DFT results

formula; theory; shortest distance across [Å]; interface dipole [eV]
NbAs₂(20-1) [C2/m]/MoS₂(0001) [P6₃/mmc] stack, coincidence cell 2; r2SCAN+rVV10; 3.02; -0.0623
Cmcm Y3Ge4(001) on P-3m1 CaMg2As2(0001); r2SCAN+rVV10; 2.66; -0.0493